First-principles data

formula	space group	system	method	remark	Seebeck coefficient at 900 K and a carrier concentration of 1e+18 cm⁻³ [uV/K]	Seebeck coefficient at 900 K and a carrier concentration of 1e+19 cm⁻³ [uV/K]	Seebeck coefficient at 900 K and a carrier concentration of 1e+20 cm⁻³ [uV/K]	Seebeck coefficient at 900 K and a carrier concentration of 1e+21 cm⁻³ [uV/K]
Bi2S3	R-3c	electrons	r²SCAN + SOC	The undoped crystal's own electrons and holes change the coefficient by 10 μV/K or more up to 10¹⁸ per cm³ at 600 K and up to 10¹⁹ at 900 K, and the second set's often at heavier doping and lower temperature too. Those values, of which some even have their sign reversed, hang on the gap, and on giving electrons and holes the same relaxation time. r2SCAN usually makes a gap too narrow. HSE06 gives these bands a gap of 0.86 eV	103	-368	-335	-141
PdSnS3	C2/m	holes	HSE06 + SOC	-	649	451	258	106